Ti8CoIr7Rh8 [P2] was studied in MACE-MPA-0 (machine-learned potential), where its energy of mixing from TiIrRh and TiCoRh in the P2/c structure equals 3.102 meV/atom.